LDA predicts that L12 TiPd3 (+1.6% uniaxial strain along [001], other dimensions held) has an average v_F of 2.548 10⁵ m/s, a strain energy of 3.523 meV atom⁻¹ and a σ (uniaxial, tension positive) of 5.042 GPa. PBEsol gives rocksalt InTe (at 6 GPa) an average DOS within approximately ±0.2 eV of the Fermi level of 0.409 states/eV per atom and an average v_F of 11.20 10⁵ m/s. LDA predicts that rocksalt PbTe [Fm-3m, #225] (at 1 GPa) has a calculated energy band gap of 0.5 eV. Experimentally, PbTe (rock salt, Fm-3m) at ambient pressure has a band gap of 0.31 eV (300 K). PET-MAD-S 1.6 (machine-learned potential) predicts that BaPb2As2 [P-3m1] has a ΔH_f of -0.6 eV atom⁻¹. vdW-DF gives ordered Sc0.5Al0.5N [P4/nmm, #129] (remark: doubtful: it includes the strain energy of another functional's geometry) a ΔH_f of -1.7 eV atom⁻¹. GW (G₀W₀@PBE) predicts that hexagonal InGaO3 [P63/mmc] has a calculated lowest direct bandgap of 3.122 eV. Experiment gives InGaO3 (β-Ga2O3 type, C2/m) a band gap of 3.3 eV (approximate). PET-OMAD-S (machine-learned potential) predicts that Cu3Au-type Pt3Pb has a compression modulus of 186 GPa. PBE predicts that zincblende Si0.5Ge0.5 [F-43m, #216] (-2.4% biaxial strain in the (001) plane, other dimensions held) has a calculated lowest direct bandgap of 1.713 eV. LDA predicts that RuCoNiAl3 [P4mm, #99] has a volume per atom of 12 Å^3/atom. PBEsol predicts that Li2PdIn [F-43m, #216] has a compression modulus of 68 GPa. PBE predicts that InAl2P2As [I-4m2, #119] (remark: doubtful) has an electron effective mass of 0.37 m_0. PET-OMAD-S (machine-learned potential) predicts that ScGaPAs [R3m, #160] has a volume per atom of 24 Å^3/atom. PBEsol predicts that Al (-2% uniaxial strain along [001]) (remark: doubtful) has a strain energy of 2.870 meV atom⁻¹. PBEsol predicts that FeAg3 [Pm-3m, #221] (remark: not the ground state; doubtful) has a mixing enthalpy (reference states: Ag and Fe, both in space group Fm-3m) of 376.6 meV atom⁻¹. HSE06 gives wurtzite MgO (on the lattice of ZnO) a calculated lowest direct bandgap of 5.310 eV. In the lab, unstrained MgO (magnesia, Fm-3m) shows a band gap of 7.8 eV. PBEsol predicts that CuAu-I Al0.5Ga0.5As has a crystallographic density D_x of 4.486 g/cm^3, an average distance from each atom to its closest neighbor of 2.456 angstrom, an average distance between Ga and its 4 nearest neighbours of 2.456 angstrom and an average distance between Al and its 4 nearest neighbours of 2.456 angstrom.